According to PET-OMat-S (machine-learned potential), hexagonal Co3Pd (space group P-6m2) has a volume per atom of 12.1 Å3/atom.
At the MACE-MPA-0 (machine-learned potential) level, orthorhombic NbMnIrNi (space group Pmm2) (-0.5% uniaxial strain along [100]) shows a volume per atom of 14.3 Å3/atom.
According to EAM (force field), monoclinic W3Pt (space group P2/m) has a volume per atom of 16.2 Å3/atom.
At the DFT-LDA level, tetragonal ordered Sn0.25Si0.25Ge0.5 (space group P-4m2) (+2% biaxial strain in the (001) plane) shows a volume per atom of 25.1 Å3/atom.